| crystal | symmetry | theory | remark | formation energy per atom [eV per atom] |
|---|---|---|---|---|
| hexagonal Ti₃Ru₂In₃ | P6̄2m | r2SCAN+D3(BJ)+SOC | - | -0.4 |
| tetragonal Cd₂Zn₃Te₅ | I4̄m2 | r2SCAN+SOC | - | -0.5 |
| tetragonal TiSiSb | P4/nmm | r2SCAN | - | -0.5 |
| tetragonal HfTi₃Pd₂ | P4mm | OFR2 | doubtful: it includes the strain energy of another functional's geometry | -0.5 |
| hexagonal Zr₃CoNi₂Ga₃ | P6̄2m | BEEF-vdW | - | -0.6 |
| trigonal Zn₂Hg₄STe₅ | P3m1 | r2SCAN | - | -0.3 |
| orthorhombic Ba₂Sr₂ZnCd | Amm2 | AM05 | doubtful: it includes the strain energy of another functional's geometry | -0.1 |
| tetragonal Sn₂CuIn | P4/mmm | SCAN | - | 0.3 |
| triclinic Po₃Se₄S₂ | P1 | r2SCAN+D3(BJ) | - | -0.1 |
| tetragonal WCo₄Al₃ | I4/mmm | r2SCAN+rVV10 | - | -0.4 |
| trigonal HfReS₂Te₂ | P3m1 | LDA | - | -0.6 |
| MoRh2Al | I4/mmm | optPBE-vdW | doubtful: it includes the strain energy of another functional's geometry | -0.4 |
| hexagonal In₂CN₂O₂ | P6₃/mmc | WC | doubtful: it includes the strain energy of another functional's geometry | -0.7 |
| tetragonal ZrTi₂ZnIn₂ | I4/mmm | r2SCAN+SOC | - | -0.3 |
| Mg4ZnAl | I422 | PET-OMAD-S (machine-learned potential) | - | 0.0 |
| hexagonal ScRhSi | P6̄2m | MS1 | doubtful: it includes the strain energy of another functional's geometry | -1.1 |
| In2AlSb3 | Cm | r2SCAN | - | 0.0 |
| tetragonal Ni₄CuAl₃ | P4/mmm | r2SCAN+rVV10 | doubtful: it includes the strain energy of another functional's geometry | -0.5 |
| trigonal Ca₂MgSe₃ | P3̄m1 | LDA | - | -1.8 |
| hexagonal Ti₄AsN₂S | P6̄m2 | LDA | - | -1.8 |
| monoclinic Tl₂BaCd₂O₄ | C2/m | PBEsol | - | -1.2 |
| trigonal SrPbS₂O₈ | P3̄m1 | r2SCAN+rVV10 | - | -2.0 |
| CaAg2SiSTe3 | Cm | PET-OMat-S (machine-learned potential) | - | -0.5 |
| rhombohedral InAgSeTe | R3̄m | r2SCAN | - | -0.3 |